Calculated properties

We ran RPBE on Co at the Σ9 (111)/(-1-15)[1-10] asymmetric tilt grain boundary in fcc Cu (areal solute density 1.0 atoms/nm²) (remark: the same calculation in r2SCAN missed its lab check; a lower structure may exist; the solute's site lies off the boundary plane) and found that its strongest-binding-site segregation energy, relative to the most stable site in bulk Cu (negative if bound) is 0.03 eV.